Mg2RuIrZn2 (space group Cm), superlattice with 2/2 periodicity; PET-OMat-S (machine-learned potential); B_0 118 GPa
Sr2Sb2O4BrCl (space group Pm), superlattice with 1/1 periodicity; MACE-MPA-0 (machine-learned potential); B_0 35 GPa
Cu3FeS4 (space group P-43m); PBEsol; B_0 45 GPa
Ca2Cu2BiSb (space group P-4m2), superlattice with 1/1 periodicity; PET-OMAD-S (machine-learned potential); B_0 57 GPa
Ta2Mo2CoIrRh2 (space group Pmmm), 1 + 1 superlattice; PBEsol; B_0 282 GPa
PdPtAuZn (space group P4/mmm), superlattice with 1/1 periodicity; PBEsol; B_0 194 GPa
TiRh4Zn2Al (space group P4/mmm); PET-MAD-S 1.6 (machine-learned potential); B_0 177 GPa
CsAuSeS (space group P2/m), superlattice with 4/4 periodicity; MACE-MPA-0 (machine-learned potential); B_0 19 GPa
MoWAl10 (space group P321), 2 + 2 superlattice; EAM (force field); B_0 69 GPa
Ti6TeS (space group Amm2), superlattice with 1/1 periodicity; PET-OMAD-S (machine-learned potential); B_0 127 GPa
ScInNb2O8 (space group P2), superlattice with 1/1 periodicity; PBEsol; B_0 176 GPa
Nb2Co2Ga (space group P4/mbm); MACE-MPA-0 (machine-learned potential); B_0 198 GPa